Formula & Case & Functional & Remark & Electric quadrupole coupling constant C_Q of the O-17 nucleus [MHz] \\
\hline
amorphous Ga2O3 & O atom (bonded to 4 Ga; to 3 Ga without the defect; 3.80 Å from the defect) at an O vacancy holding two H (charge 0; as two H on metals; the missing O was bonded to 3 Ga; nearest metals Ga at 1.7 Å, Ga at 1.9 Å, Ga at 2.1 Å, Ga at 2.9 Å and Ga at 3.2 Å) & HSE06 on r2SCAN geometries & such values missed their lab check; a learned potential made the glass & -3.43 \\
amorphous In-Ga-Zn-O (In:Ga:Zn = 3:1:1) & O atom (bonded to 4 In; 3.67 Å from the defect) at an O vacancy (charge 0; the missing O was bonded to 2 In and 2 Zn; nearest metals In at 1.8 Å, Zn at 2.0 Å, Zn at 2.1 Å, In at 2.4 Å and Zn at 3.2 Å) & LAK on r2SCAN geometries & such values missed their lab check; a learned potential made the glass & -1.52 \\
amorphous In-Ga-Zn-O (In:Ga:Zn = 2:3:1) & O atom (bonded to 1 In, 1 Ga and 2 Zn at 1.90 to 2.15 Å), defect-free, quenched sample 2 & r2SCAN with semicore states & such values missed their lab check; a learned potential made the glass & 2.88 \\
amorphous In-Ga-Zn-O (In:Ga:Zn = 4:1:1) & O atom (bonded to 3 In and 1 Zn at 2.06 to 2.20 Å), defect-free, quenched sample 3 & LAK on r2SCAN geometries & such values missed their lab check; a learned potential made the glass & 2.79 \\